Within PET-OMAD-S (machine-learned potential), TiMoN2 in #174 is found to have an incompressibility of 280 GPa.